Calculated properties

DFT-PBE run on Hf3Ir2Pt13Sn2 (P2/m) finished: volume = 16.4 Å³ per atom